Computed values

- Ba2MgAl7 (space group P-4m2), pair: Al Mg: PET-MAD, in a cluster expansion on structures that the potential relaxed and DFT didn't ordering energy by a learned potential's cluster expansion 10 meV per atom